DFT results

[rev-vdW-DF2] trigonal SbSe2 (#164): density of states within about 0.2 eV of the Fermi energy = 0.607 states/eV per atom, mean Fermi velocity ⟨vF⟩ = 5.338 10⁵ m/s
[HSE06] tetragonal Pd4Si (palladium silicide) (#125): density of states within about 0.2 eV of the Fermi energy = 0.322 states/eV per atom
[PBEsol] Mg4IrRh3 (R-3m), (10-10) surface, 3.8 Å film: density of states within about 0.2 eV of the Fermi energy = 0.965 states/eV per atom
[HSE06] NiAu2, (001) film, about 13 Å thick, with Pd for the outermost Au: density of states within about 0.2 eV of the Fermi energy = 0.238 states/eV per atom, electron spin polarization in an energy window around EF = -8.51 %, maximum local spin moment = 0.999 μ_B
[HSE06] orthorhombic Nb2CN (#36), (110) surface, 12.4 Å film: density of states within about 0.2 eV of the Fermi energy = 0.305 states/eV per atom
[HSE06] tetragonal LaNiGeN (#129), (100) surface, 3.8 Å film: density of states within about 0.2 eV of the Fermi energy = 0.119 states/eV per atom
[r2SCAN] Nb2W2Mo3 (C2/m), (100) surface, 9.9 Å film: density of states within about 0.2 eV of the Fermi energy = 0.766 states/eV per atom
[LDA] tetragonal TiTe (titanium telluride) (#129), ultrathin sheet, 4 layers: density of states within about 0.2 eV of the Fermi energy = 0.835 states/eV per atom